DFT results

We ran TPSSh on tetragonal AgH₄WNTe₄ (space group I-4) and found that its theoretical minimum vertical band gap is 1.366 eV.